Calculated properties

| compound | space group | case | functional | vacuum work function [eV] |
|---|---|---|---|---|
| Zr2In(100) surface | #12 | film thickness 11.5 Å | DFT (PBEsol) | 4.47 |